With DFT (r2SCAN), we obtain for La2O2ICl (space group P4mm) an average volume of lanthanum atoms by Bader partitioning of 19.9 Å3, an average volume of oxygen atoms by Bader partitioning of 13.2 Å3, an average volume of iodine atoms by Bader partitioning of 43.7 Å3 and an average volume of chlorine atoms by Bader partitioning of 29.8 Å3.